Calculated properties

| crystal | space group | system | method | result |
|---|---|---|---|---|
| Be2C3 | Pnnm | +3.6% uniaxial strain along [010] | GGA-PBEsol | ε(0) 14 |
| YAlCl6 | C2 | - | rVV10 | formation energy -2.1 eV per atom |